When a neutral Ta-site vacancy in TaVC2 (R-3m, No. 166) (supercell of 28 atoms) is calculated with DFT-PBE, the density of states within about 0.4 eV of the Fermi energy is 0.389 states/eV per atom.